Relaxed structures from a DFT study of interstitial O near the interface of amorphous Al2O3 on amorphous InGaZnO4

They can include metastable forms and reference structures, such as a clean host or a free molecule. Learned potentials proposed many of the starting structures, and made any amorphous part.

A periodic cell (Al52Ga20In20O159Zn20), relaxed in r2SCAN:
271
Lattice="11 0 0 0 11 0 0 0 25.6374" pbc="T T T"
O 10.888 5.087 0.008
O 7.611 9.517 0.167
Ga 8.149 3.716 0.292
O 0.327 9.948 0.257
Zn 6.906 0.248 0.644
Zn 3.588 0.574 0.635
In 2.812 3.976 0.564
O 5.799 7.299 0.704
In 9.431 9.143 1.013
In 3.703 7.556 1.056
O 5.968 3.253 1.161
Ga 6.002 5.442 1.194
O 7.968 5.369 1.179
O 1.513 7.803 1.154
O 4.062 5.434 1.303
Zn 0.128 2.993 1.531
O 9.233 2.926 1.581
In 0.149 6.36 1.615
O 3.397 9.871 1.571
O 0.447 1.025 1.724
O 3.158 2.209 1.67
Zn 1.526 9.744 1.849
O 1.134 4.524 2.22
O 5.86 0.315 2.363
O 8.844 10.624 2.458
Ga 5.858 2.158 2.574
O 9.627 7.562 2.574
Zn 8.325 5.817 3.047
Ga 10.41 0.36 3.069
O 6.278 5.694 3.123
O 4.268 7.772 3.112
Ga 2.89 2.037 3.465
Zn 8.912 2.924 3.475
O 0.413 9.758 3.505
In 4.31 9.922 3.465
O 0.954 6.734 3.708
O 7.239 2.106 3.801
O 4.641 2.697 3.91
O 2.921 0.361 4.148
Zn 4.945 4.717 4.083
Ga 1.375 4.862 4.052
Ga 10.664 8.082 4.065
In 7.412 10.948 4.124
Zn 2.83 7.175 4.239
O 9.346 4.616 4.261
O 1.684 3.002 4.418
In 6.01 7.392 4.411
O 10.134 1.501 4.485
O 6.029 9.448 4.504
O 3.174 5.258 4.645
O 7.943 6.949 5.096
Zn 1.62 10.225 5.054
O 2.922 8.832 5.175
O 8.8 10.053 5.466
Ga 5.706 2.427 5.553
O 6.169 4.219 5.611
Zn 0.138 2.928 5.692
O 6.608 0.908 5.945
O 0.829 4.905 5.927
O 10.681 8.153 5.857
In 8.284 5.01 6.004
O 5.044 6.835 6.201
In 9.754 0.558 6.493
In 2.779 4.058 6.452
O 4.119 2.329 6.611
In 8.681 8.261 6.683
O 0.821 10.765 6.741
Zn 0.283 6.523 6.802
O 9.703 2.638 7.029
In 3.831 8.287 6.98
Zn 2.718 0.927 7.139
O 1.48 2.53 7.212
O 4.128 10.397 7.333
Zn 5.657 5.389 7.416
O 9.421 6.297 7.441
O 1.728 7.665 7.647
In 6.327 10.828 7.673
O 7.44 4.445 7.838
O 7.022 8.826 7.829
Ga 0.788 9.286 7.882
O 8.419 0.409 8.149
O 3.996 4.509 8.077
In 8.075 2.553 8.527
O 6.061 1.879 8.645
Ga 4.395 2.707 8.587
O 10.089 9.033 8.614
In 0.234 3.042 8.836
O 3.309 1.166 9.138
Zn 8.546 5.508 9.075
O 4.173 8.328 9.084
Ga 3.857 10.218 9.249
O 5.915 6.115 9.292
O 1.924 9.758 9.341
O 10.927 1.097 9.525
Zn 2.23 7.616 9.62
O 9.436 3.797 9.668
In 6.289 8.15 9.681
O 5.681 10.398 9.824
O 1.7 3.889 10.016
In 9.33 10.93 10.012
Zn 1.618 0.501 10.125
Ga 9.974 7.897 10.143
O 8.305 7.072 10.24
Ga 4.676 5.275 10.342
O 4.537 3.406 10.407
O 0.469 6.912 10.383
Zn 6.095 1.266 10.563
O 8.043 1.514 10.585
O 3.184 6.394 10.77
Ga 2.875 2.99 11.211
O 9.757 9.368 11.3
In 1.2 5.315 11.605
O 2.17 1.381 11.699
In 9.184 2.835 11.741
O 3.38 9.355 11.803
O 5.427 5.92 12.02
Zn 7.518 6.275 11.979
Ga 4.221 7.498 11.967
O 5.893 8.476 11.952
O 5.194 1.216 12.235
O 10.961 3.656 12.255
O 8.116 4.53 12.382
Zn 4.996 10.319 12.384
O 2.83 4.221 12.548
O 10.108 1.039 12.737
Ga 0.927 1.248 13.034
Ga 9.8 8.94 13.105
O 8.306 7.75 13.206
Ga 2.289 9.111 13.307
Zn 4.351 4.884 13.429
O 0.547 8.27 13.4
O 3.253 7.352 13.494
O 0.573 5.608 13.633
Ga 5.926 2.027 13.675
O 7.782 2.17 13.731
Ga 6.697 8.436 13.761
O 1.532 10.738 13.897
O 5.875 3.831 14.008
Al 0.068 3.982 14.05
Al 7.751 4.052 14.041
O 6.252 10.19 14.047
O 0.989 2.495 14.329
Al 0.649 6.981 14.639
O 9.497 9.933 14.598
In 9.31 1.064 14.772
O 9.438 3.777 14.821
O 7.476 5.579 15.01
O 3.133 9.235 15.086
O 5.74 7.604 15.201
O 4.133 5.695 15.328
Al 3.653 7.507 15.311
O 5.32 1.444 15.362
O 10.214 7.237 15.609
Al 1.962 10.435 15.637
O 1.983 6.775 15.728
Al 6.186 10.925 15.655
O 3.079 3.401 15.815
Al 5.837 5.685 15.804
Al 8.646 6.491 16.034
Al 1.417 2.514 16.072
O 0.671 4.26 16.064
Al 2.458 5.048 16.068
Al 9.84 8.976 16.072
O 7.829 0.303 16.202
O 2.26 0.995 16.297
O 8.188 8.248 16.335
Al 4.601 2.757 16.397
O 0.486 9.662 16.357
O 10.542 1.862 16.462
Al 9.829 3.566 16.648
O 5.754 4.097 16.756
O 5.532 9.744 16.775
Al 6.518 8.216 16.912
O 8.081 2.793 17.213
O 8.935 5.134 17.165
O 6.665 6.388 17.337
O 3.969 7.655 17.279
Al 7.294 4.308 17.595
O 2.739 10.157 17.684
Al 7.902 1.14 17.758
O 2.53 5.206 17.84
Al 4.198 9.302 17.834
O 4.299 1.929 17.91
O 1.546 2.577 18.049
Al 2.641 1.048 18.133
Al 0.998 9.58 18.069
Al 2.741 6.869 18.324
O 10.32 3.506 18.481
O 1.38 7.942 18.542
O 10.188 9.088 18.525
O 6.489 0.518 18.623
Al 10.887 1.783 18.623
Al 1.161 4.303 18.624
O 9.324 0.804 18.741
O 6.756 8.496 18.688
O 0.873 0.203 18.817
O 0.121 5.742 18.861
Al 7.212 6.783 19.119
Al 9.465 5.038 19.2
O 7.481 4.729 19.3
O 8.949 6.827 19.311
Al 10.703 7.431 19.253
Al 5.119 1.494 19.447
O 4.56 9.329 19.615
Al 9.484 10.29 19.638
Al 6.391 9.952 19.776
O 3.349 0.87 19.869
O 3.453 6.737 19.942
O 1.878 4.247 20.33
O 5.938 6.375 20.292
O 0.443 1.913 20.434
O 5.987 2.789 20.41
O 8.001 10.157 20.494
Al 0.972 0.197 20.708
Al 6.162 4.612 20.731
Al 4.852 7.752 20.723
O 2.06 9.752 20.827
O 5.579 0.33 20.856
O 9.788 4.696 20.928
Al 3.756 10.448 20.934
O 0.124 7.471 20.979
Al 2.955 5.469 21.055
O 10.446 10.358 21.071
O 6.22 8.752 21.438
Al 1.292 3.003 21.46
O 4.39 4.565 21.622
Al 6.612 1.633 21.764
Al 0.064 5.781 21.806
Al 1.67 8.168 21.758
O 3.625 8.27 21.982
Al 7.61 9.589 22.124
O 8.262 2.308 22.192
O 7.209 4.871 22.201
O 1.841 6.285 22.154
Al 8.858 4.153 22.349
O 2.694 2.437 22.447
O 1.004 0.457 22.523
O 0.457 3.988 22.63
O 3.874 10.926 22.74
Al 4.151 3.326 22.867
Al 10.613 10.226 22.862
O 7.025 0.094 22.981
O 9.074 9.054 22.993
O 5.596 2.319 23.072
O 9.82 5.954 23.081
Al 2.478 0.852 23.284
O 0.783 8.852 23.274
Al 6.581 5.73 23.636
O 5.059 6.494 23.581
Al 4.174 7.956 23.608
Al 5.374 10.877 23.706
Al 8.7 1.693 23.831
Al 9.317 7.447 23.803
O 9.278 3.489 24.129
O 10.012 0.514 24.172
O 7.606 7.119 24.188
O 5.399 9.16 24.219
Al 0.045 3.906 24.306
O 4.055 3.417 24.634
O 6.622 4.415 24.82
O 2.869 8.071 24.761
O 2.178 0.525 24.948
Al 5.756 2.705 24.959
Al 1.081 8.425 25.018
O 1.302 5.176 25.083
Al 6.609 8.242 25.146
O 5.224 0.839 25.21
O 7.543 1.903 25.191
O 0.641 2.571 25.276
O 10.298 7.714 25.28
Al 0.471 0.767 25.471

A periodic cell (Al52Ga20In20O159Zn20, charge +1, net moment 1 μB), relaxed in r2SCAN:
271
Lattice="11 0 0 0 11 0 0 0 25.6374" pbc="T T T"
O 7.611 9.41 0.204
O 0.368 9.989 0.193
In 2.608 3.971 0.406
O 9.117 5.42 0.644
O 5.772 7.124 0.637
Zn 6.836 0.094 0.724
Zn 3.538 0.632 0.675
In 3.676 7.533 1.042
In 9.481 9.156 1.041
O 5.83 3.22 1.151
Ga 5.751 5.266 1.165
O 1.525 7.849 1.153
O 3.866 5.392 1.266
O 8.062 5.843 1.339
In 0.188 6.278 1.35
Zn 0 2.99 1.483
O 9.067 3.069 1.517
O 3.415 9.887 1.538
O 0.296 1.069 1.628
O 3.023 2.279 1.64
Zn 1.538 9.779 1.809
O 0.849 4.498 2.286
O 5.813 0.313 2.377
O 8.803 10.638 2.42
Ga 5.863 2.157 2.593
O 9.724 7.583 2.566
Ga 10.373 0.374 3.039
O 6.272 5.568 3.016
O 4.281 7.755 3.067
Zn 8.434 6.095 3.316
Ga 2.845 2.095 3.443
Zn 8.869 3.001 3.443
O 0.432 9.82 3.464
In 4.282 9.921 3.463
O 7.274 2.071 3.749
O 1.056 6.762 3.658
O 4.623 2.677 3.903
Ga 1.322 4.903 4.035
Ga 10.806 8.09 3.996
O 2.885 0.391 4.061
Zn 4.946 4.688 4.103
In 7.377 10.932 4.108
Zn 2.871 7.166 4.248
O 9.347 4.638 4.279
O 10.133 1.544 4.422
In 5.953 7.338 4.353
O 6.027 9.396 4.448
O 1.683 3.043 4.469
O 3.172 5.245 4.623
Zn 1.627 10.287 5.038
O 7.865 6.881 5.08
O 2.933 8.876 5.12
O 8.766 10.084 5.452
Ga 5.596 2.404 5.591
O 6.152 4.171 5.626
Zn 0.067 3.023 5.687
O 10.646 8.165 5.788
O 6.497 0.875 5.886
O 0.802 4.965 5.913
In 8.3 4.864 6.064
O 5.003 6.848 6.173
In 9.706 0.643 6.406
In 2.719 4.076 6.437
O 4.013 2.322 6.621
In 8.652 8.261 6.613
O 0.794 10.815 6.72
O 9.465 2.764 6.824
Zn 0.254 6.576 6.785
In 3.813 8.33 6.951
Zn 2.6 0.97 7.189
O 1.346 2.593 7.245
O 4.082 10.434 7.321
Zn 5.617 5.426 7.417
O 9.384 6.311 7.405
O 1.705 7.726 7.62
In 6.307 10.839 7.649
O 7.024 8.846 7.809
O 7.367 4.484 7.896
Ga 0.77 9.341 7.88
O 3.965 4.519 8.049
O 8.42 0.461 8.088
In 8.045 2.578 8.509
O 6.032 1.885 8.605
Ga 4.367 2.733 8.582
O 10.077 9.064 8.612
In 0.266 3.101 8.959
Zn 8.525 5.547 9.065
O 4.145 8.363 9.062
O 3.268 1.205 9.155
Ga 3.832 10.255 9.225
O 5.876 6.166 9.291
O 1.899 9.801 9.345
O 10.916 1.138 9.563
O 9.419 3.807 9.628
Zn 2.235 7.645 9.597
In 6.269 8.186 9.669
O 5.663 10.419 9.795
In 9.325 10.912 9.929
O 1.785 3.924 10.04
Ga 9.982 7.911 10.139
Zn 1.595 0.509 10.192
O 8.308 7.093 10.238
O 4.574 3.424 10.399
Ga 4.686 5.297 10.368
O 0.483 6.928 10.368
Zn 6.08 1.277 10.541
O 8.036 1.492 10.556
O 3.191 6.43 10.776
Ga 2.931 2.987 11.237
O 9.773 9.393 11.287
In 1.282 5.366 11.607
O 2.176 1.404 11.745
In 9.152 2.809 11.726
O 3.37 9.378 11.829
O 5.888 8.508 11.945
O 5.442 5.944 12.03
Zn 7.527 6.274 11.97
Ga 4.226 7.528 11.979
O 10.939 3.706 12.132
O 5.207 1.237 12.233
O 8.128 4.527 12.387
Zn 4.99 10.341 12.399
O 2.878 4.239 12.55
O 10.138 1.116 12.798
Ga 0.958 1.279 13.107
Ga 9.805 8.928 13.082
O 8.304 7.748 13.19
Ga 2.282 9.12 13.327
O 0.553 8.249 13.396
Zn 4.379 4.912 13.453
O 3.261 7.35 13.505
Ga 5.938 2.039 13.683
O 0.637 5.568 13.662
O 7.799 2.185 13.758
Ga 6.699 8.439 13.756
Al 10.997 3.973 13.885
O 1.506 10.742 13.938
O 5.889 3.839 14.018
O 6.254 10.194 14.049
Al 7.763 4.064 14.054
O 1.008 2.614 14.342
Al 0.671 6.962 14.642
O 9.495 9.919 14.573
In 9.304 1.049 14.798
O 9.48 3.846 14.825
O 7.477 5.579 15.028
O 3.122 9.232 15.096
O 5.755 7.612 15.21
O 4.152 5.697 15.349
Al 3.667 7.509 15.321
O 5.329 1.446 15.366
O 10.221 7.213 15.585
O 1.994 6.765 15.744
Al 1.949 10.418 15.677
Al 6.189 10.923 15.657
O 3.077 3.397 15.843
Al 5.849 5.678 15.838
Al 8.666 6.463 16.044
Al 9.84 8.951 16.029
Al 1.4 2.523 16.107
Al 2.492 5.05 16.107
O 7.833 0.272 16.218
O 2.237 0.992 16.302
O 10.538 1.865 16.423
Al 4.602 2.748 16.41
O 0.704 4.255 16.394
O 8.21 8.223 16.352
O 0.463 9.641 16.386
Al 9.856 3.567 16.677
O 5.761 4.083 16.783
O 5.546 9.749 16.791
Al 6.532 8.215 16.919
O 8.087 2.763 17.201
O 8.933 5.118 17.188
O 3.991 7.67 17.275
O 6.664 6.386 17.365
Al 7.312 4.272 17.614
O 2.723 10.136 17.68
Al 7.919 1.118 17.769
Al 4.205 9.313 17.838
O 4.289 1.886 17.905
O 2.612 5.216 17.869
Al 2.626 1.015 18.144
O 1.536 2.517 18.107
Al 0.979 9.544 18.101
Al 2.78 6.879 18.327
O 10.274 3.458 18.548
Al 1.152 4.304 18.49
O 1.393 7.908 18.567
O 10.204 9.046 18.594
O 6.505 0.502 18.657
Al 10.898 1.771 18.715
O 6.795 8.495 18.7
O 9.336 0.779 18.763
O 0.871 0.167 18.862
O 0.111 5.704 18.903
Al 7.237 6.78 19.122
O 7.497 4.67 19.329
Al 9.472 4.996 19.279
Al 10.713 7.392 19.295
Al 5.097 1.446 19.432
O 8.957 6.784 19.381
O 4.594 9.32 19.618
Al 9.504 10.268 19.663
Al 6.42 9.938 19.787
O 3.376 0.8 19.879
O 3.52 6.745 19.926
O 1.908 4.235 20.258
O 5.989 6.361 20.314
O 5.947 2.772 20.38
O 0.451 1.88 20.505
O 8.022 10.141 20.53
Al 0.989 0.161 20.744
Al 6.15 4.599 20.714
Al 4.89 7.732 20.716
O 2.066 9.705 20.837
O 5.605 0.3 20.904
Al 2.991 5.441 20.979
O 0.139 7.419 21.018
Al 3.762 10.37 20.97
O 9.766 4.674 21.051
O 10.457 10.334 21.102
Al 1.374 3.01 21.418
O 6.25 8.719 21.451
O 4.413 4.544 21.586
Al 6.523 1.654 21.695
Al 0.169 5.736 21.846
Al 1.703 8.126 21.761
O 3.691 8.298 21.977
O 1.956 6.295 22.114
Al 7.66 9.485 22.122
O 8.216 2.123 22.158
O 7.195 4.731 22.223
Al 8.773 3.869 22.267
O 2.766 2.381 22.382
O 1.045 0.383 22.563
O 0.667 4.037 22.615
Al 4.168 3.325 22.846
O 3.901 10.883 22.783
Al 10.663 10.158 22.868
O 9.121 8.973 22.991
O 5.62 2.31 23.084
O 7.103 10.976 23.102
Al 2.512 0.852 23.284
O 10.238 5.979 23.336
O 0.815 8.796 23.282
O 5.132 6.432 23.541
Al 6.649 5.668 23.642
Al 4.211 7.877 23.593
Al 8.423 1.179 23.698
Al 9.433 7.414 23.837
Al 5.378 10.772 23.757
O 9.296 3.652 23.993
O 9.956 0.409 24.121
Al 0.035 4.222 24.224
O 7.704 7.034 24.178
O 5.441 9.064 24.24
O 4.065 3.433 24.612
O 2.905 8.031 24.737
O 2.16 0.703 24.959
Al 5.707 2.635 24.987
O 6.698 4.448 24.968
Al 1.132 8.433 25.022
O 7.526 1.834 25.103
O 5.219 0.782 25.229
O 0.454 2.698 25.206
Al 6.645 8.115 25.153
O 1.036 5.214 25.329
O 10.338 7.717 25.348
Al 0.414 0.848 25.394
Ga 8.292 3.543 25.581

A periodic cell (Al52Ga20In20O159Zn20, charge +1, net moment 1 μB), relaxed in r2SCAN:
271
Lattice="11 0 0 0 11 0 0 0 25.6374" pbc="T T T"
O 7.61 9.409 0.205
O 0.368 9.988 0.193
In 2.607 3.97 0.406
O 9.115 5.42 0.645
O 5.771 7.122 0.637
Zn 6.836 0.094 0.724
Zn 3.539 0.632 0.675
In 3.675 7.533 1.042
In 9.481 9.155 1.04
O 5.83 3.22 1.151
Ga 5.75 5.265 1.167
O 1.524 7.848 1.153
O 3.865 5.391 1.267
O 8.061 5.841 1.342
In 0.187 6.278 1.351
Zn 0.001 2.989 1.482
O 9.069 3.069 1.516
O 3.414 9.886 1.537
O 0.295 1.068 1.627
O 3.022 2.279 1.64
Zn 1.537 9.779 1.809
O 0.85 4.497 2.287
O 5.811 0.313 2.377
O 8.802 10.637 2.419
Ga 5.863 2.157 2.593
O 9.724 7.583 2.566
Ga 10.372 0.373 3.037
O 6.27 5.567 3.018
O 4.28 7.754 3.067
Zn 8.434 6.096 3.317
Ga 2.844 2.095 3.444
Zn 8.869 3.002 3.442
O 0.431 9.82 3.463
In 4.28 9.921 3.463
O 7.276 2.069 3.746
O 1.055 6.761 3.658
O 4.622 2.676 3.904
Ga 1.321 4.903 4.036
Ga 10.806 8.09 3.996
O 2.884 0.39 4.061
Zn 4.945 4.687 4.105
In 7.375 10.931 4.106
Zn 2.869 7.165 4.248
O 9.347 4.638 4.278
O 10.134 1.544 4.421
In 5.951 7.337 4.354
O 6.025 9.396 4.447
O 1.683 3.043 4.471
O 3.171 5.245 4.624
Zn 1.625 10.288 5.038
O 7.864 6.88 5.081
O 2.931 8.876 5.12
O 8.764 10.083 5.45
Ga 5.592 2.404 5.594
O 6.151 4.169 5.628
Zn 0.064 3.025 5.689
O 10.645 8.167 5.788
O 6.494 0.874 5.884
O 0.801 4.966 5.914
In 8.3 4.86 6.064
O 5.001 6.848 6.174
In 9.703 0.644 6.401
In 2.716 4.077 6.438
O 4.009 2.322 6.622
In 8.651 8.26 6.612
O 0.792 10.816 6.72
O 9.454 2.768 6.814
Zn 0.253 6.578 6.785
In 3.812 8.332 6.951
Zn 2.596 0.971 7.192
O 1.341 2.596 7.248
O 4.082 10.435 7.321
Zn 5.617 5.427 7.418
O 9.383 6.311 7.405
O 1.704 7.727 7.62
In 6.307 10.839 7.648
O 7.025 8.847 7.81
O 7.366 4.486 7.897
Ga 0.769 9.343 7.88
O 3.965 4.52 8.049
O 8.422 0.463 8.086
In 8.046 2.579 8.508
O 6.032 1.886 8.604
Ga 4.367 2.734 8.583
O 10.077 9.065 8.614
In 0.269 3.103 8.967
Zn 8.525 5.548 9.064
O 4.145 8.364 9.062
O 3.267 1.206 9.156
Ga 3.832 10.256 9.224
O 5.875 6.168 9.291
O 1.899 9.802 9.345
O 10.917 1.14 9.57
O 9.419 3.808 9.627
Zn 2.236 7.646 9.597
In 6.269 8.187 9.67
O 5.663 10.42 9.795
In 9.326 10.912 9.928
O 1.79 3.926 10.043
Ga 9.983 7.912 10.14
Zn 1.596 0.509 10.196
O 8.308 7.093 10.238
O 4.576 3.424 10.4
Ga 4.687 5.297 10.368
O 0.484 6.928 10.369
Zn 6.081 1.278 10.541
O 8.037 1.492 10.555
O 3.192 6.431 10.777
Ga 2.934 2.988 11.241
O 9.774 9.394 11.288
In 1.284 5.367 11.609
O 2.179 1.405 11.747
In 9.153 2.808 11.726
O 3.37 9.379 11.829
O 5.889 8.509 11.945
O 5.444 5.945 12.031
Zn 7.529 6.275 11.971
Ga 4.227 7.529 11.979
O 10.941 3.706 12.131
O 5.207 1.238 12.233
O 8.129 4.527 12.387
Zn 4.99 10.342 12.4
O 2.88 4.24 12.553
O 10.138 1.117 12.799
Ga 0.959 1.279 13.107
Ga 9.805 8.929 13.082
O 8.305 7.749 13.19
Ga 2.283 9.12 13.327
O 0.554 8.248 13.397
Zn 4.381 4.914 13.454
O 3.262 7.35 13.505
Ga 5.939 2.04 13.683
O 0.636 5.568 13.663
O 7.799 2.185 13.757
Ga 6.7 8.44 13.756
Al 10.997 3.973 13.885
O 1.506 10.742 13.938
O 5.891 3.84 14.018
O 6.254 10.195 14.049
Al 7.764 4.065 14.054
O 1.009 2.614 14.342
Al 0.671 6.962 14.643
O 9.496 9.92 14.574
In 9.305 1.049 14.798
O 9.48 3.845 14.825
O 7.478 5.579 15.028
O 3.122 9.232 15.096
O 5.755 7.612 15.21
O 4.153 5.697 15.35
Al 3.668 7.509 15.321
O 5.33 1.447 15.365
O 10.221 7.213 15.587
O 1.995 6.765 15.744
Al 1.95 10.418 15.677
Al 6.189 10.923 15.657
O 3.078 3.397 15.843
Al 5.851 5.678 15.838
Al 8.666 6.464 16.044
Al 9.841 8.951 16.03
Al 1.401 2.523 16.108
Al 2.493 5.051 16.107
O 7.834 0.272 16.218
O 2.238 0.992 16.302
O 10.538 1.865 16.424
Al 4.603 2.748 16.41
O 0.705 4.255 16.394
O 8.21 8.224 16.352
O 0.464 9.641 16.386
Al 9.857 3.567 16.677
O 5.762 4.083 16.783
O 5.547 9.75 16.79
Al 6.533 8.215 16.919
O 8.088 2.763 17.201
O 8.934 5.117 17.187
O 3.991 7.67 17.275
O 6.665 6.386 17.365
Al 7.313 4.272 17.614
O 2.724 10.137 17.681
Al 7.919 1.118 17.77
Al 4.206 9.313 17.838
O 4.29 1.886 17.905
O 2.613 5.216 17.869
Al 2.627 1.015 18.144
O 1.537 2.517 18.107
Al 0.98 9.544 18.101
Al 2.781 6.879 18.327
O 10.275 3.458 18.548
Al 1.153 4.304 18.49
O 1.393 7.908 18.567
O 10.205 9.046 18.593
O 6.505 0.502 18.657
Al 10.899 1.771 18.715
O 6.795 8.495 18.7
O 9.337 0.779 18.763
O 0.871 0.167 18.862
O 0.112 5.704 18.903
Al 7.238 6.78 19.122
O 7.497 4.67 19.328
Al 9.472 4.995 19.279
Al 10.714 7.392 19.295
Al 5.098 1.446 19.432
O 8.957 6.784 19.381
O 4.595 9.32 19.619
Al 9.505 10.268 19.663
Al 6.421 9.938 19.787
O 3.376 0.8 19.879
O 3.521 6.744 19.927
O 1.908 4.234 20.258
O 5.99 6.361 20.314
O 5.948 2.772 20.38
O 0.451 1.879 20.505
O 8.023 10.14 20.53
Al 0.989 0.161 20.744
Al 6.151 4.598 20.714
Al 4.89 7.732 20.717
O 2.066 9.705 20.837
O 5.605 0.3 20.904
Al 2.991 5.44 20.979
O 0.14 7.419 21.018
Al 3.762 10.37 20.97
O 9.766 4.674 21.051
O 10.458 10.333 21.101
Al 1.374 3.01 21.418
O 6.25 8.719 21.451
O 4.413 4.543 21.586
Al 6.523 1.654 21.695
Al 0.169 5.736 21.845
Al 1.703 8.126 21.761
O 3.69 8.297 21.978
O 1.956 6.295 22.113
Al 7.66 9.485 22.123
O 8.216 2.123 22.158
O 7.196 4.731 22.223
Al 8.774 3.869 22.267
O 2.766 2.38 22.382
O 1.045 0.383 22.563
O 0.667 4.037 22.615
Al 4.168 3.324 22.846
O 3.901 10.883 22.783
Al 10.663 10.158 22.868
O 9.121 8.973 22.991
O 5.62 2.31 23.084
O 7.103 10.976 23.102
Al 2.513 0.851 23.284
O 10.237 5.978 23.336
O 0.815 8.795 23.282
O 5.132 6.432 23.541
Al 6.648 5.667 23.642
Al 4.211 7.877 23.593
Al 8.423 1.179 23.698
Al 9.433 7.413 23.837
Al 5.378 10.771 23.757
O 9.297 3.651 23.993
O 9.956 0.409 24.121
Al 0.035 4.222 24.224
O 7.704 7.033 24.179
O 5.441 9.064 24.24
O 4.064 3.433 24.612
O 2.905 8.029 24.737
O 2.161 0.702 24.959
Al 5.707 2.635 24.987
O 6.698 4.446 24.967
Al 1.132 8.432 25.022
O 7.526 1.833 25.103
O 5.219 0.782 25.229
O 0.456 2.698 25.206
Al 6.644 8.114 25.154
O 1.035 5.214 25.33
O 10.337 7.716 25.347
Al 0.414 0.847 25.393
Ga 8.292 3.542 25.58
